DFT results

| compound | space group | system | method | remark | lowest optical phonon at the zone centre (negative if imaginary) [cm⁻¹] |
|---|---|---|---|---|---|
| rhombohedral BaSrTe2 | R3m | - | PBEsol+D3(BJ) | - | 83.50 |
| monoclinic Cu2CoSiS4 | Pc | - | PET-OMat-S (machine-learned potential) | not the ground state | 64.16 |
| tetragonal Pb2CdSnTe4 | P4mm | (110) in-plane biaxial strain of -2.4% | DFT (r2SCAN) | - | -47.38 |
| tetragonal Ta3ZrW2 | P4/mmm | uniaxial strain ε = +1% along [001] | EAM (force field) | - | 78.10 |
| tetragonal Hf3Te2 | I4/mmm | (001) in-plane biaxial strain of +1.5% | vdW-DF-C09 | - | 65.60 |
| tetragonal Sc2NbZn | P4/mmm | (100) in-plane biaxial strain of -2.4% | DFT (PBEsol) | - | 118.9 |
| trigonal Sc5FeTe6 | P-31m | - | DFT (PBEsol) | - | 32.69 |
| tetragonal CeOsSi3 | I4mm | - | optPBE-vdW | - | 103.3 |